Computed values

r2SCAN gives hexagonal La2TeS (space group No. 194) a ΔE_f of -2.14 eV/atom.

r2SCAN gives tetragonal ZrSe (zirconium selenide) (space group No. 129) a DOS within ~0.4 eV of E_F of 0.559 states/eV per atom and a highest Γ-point phonon frequency of the simulation cell of 233.1 cm^-1.

WC predicts that cubic In-Rh-Pd-Zn compound InRhPdZn (space group No. 216) has a ΔE_f of -0.45 eV/atom.

PET-OMat-S (machine-learned potential) predicts that hexagonal WTiC2 (tungsten titanium carbide) (space group No. 174) has a volume per atom of 11.3 Å3/atom.